{"formula": "Ti2N2O", "sg": "No. 139", "xc": "DFT-PBEsol", "B0 [GPa]": 179}